Computed values

Crystal & Space group & System & Theory & Remark & Surface energy per unit area [J m⁻²] \\
\hline
Hf5AgSn3 intermetallic & P6_3/mcm, hexagonal & (0001) facet & r²SCAN & perhaps lowered by a distortion & 1.6 \\
MnGa4 intermetallic & Pnnm, orthorhombic & (100) facet & r²SCAN & - & 0.7 \\